Computed values

According to TM, Cs2PuBrCl5 in Cm (remark: doubtful: it includes the strain energy of another functional's geometry) has an energy of mixing ΔE_mix (reference states: Cs2PuCl6 and Cs2PuBr6, both in space group P-3m1) of 2.987 meV atom⁻¹.